{"formula": "Rb2CdZnF6", "sg": "Fm-3m", "xc": "PBEsol", "volume [Å³ per atom]": 15.3}
{"formula": "La4AlSbSe2", "sg": "P2/m", "xc": "r2SCAN", "volume [Å³ per atom]": 31.5}
{"formula": "Ga3Al5N8", "sg": "Pm", "case": "Pm configuration, 50% heteroatomic pairs", "xc": "PBEsol", "volume [Å³ per atom]": 10.8}
{"formula": "RuIn3", "sg": "P4_2/mnm", "xc": "SevenNet-0 (machine-learned potential)", "volume [Å³ per atom]": 23.2}